When an M-phase (P21/c) ZrO2 (001) film with 6 layers of metal ions and vacuum on both sides (1 Si_Zr in a bare 2×1 cell of 54 Å², dopants in the first cation layer) is calculated with one-shot HSE06 on r²SCAN+rVV10 orbitals and geometries (remark: the same calculation in r2SCAN+rVV10 missed its lab check; the doped film is only metastable with the dopants in the middle), the energy of segregation from the middle of the slab (negative if exothermic) is -2.196 eV per Si.